First-principles data

crystal, theory, remark, thermochemical reaction threshold ΔE(0 K) [eV]
gas-phase dissociative ionization e⁻ + PH(iPr) → P(iPr) + H⁺ + 2 e⁻, ωB97M-V//ωB97X-D3(BJ), not checked against measurements, 16.72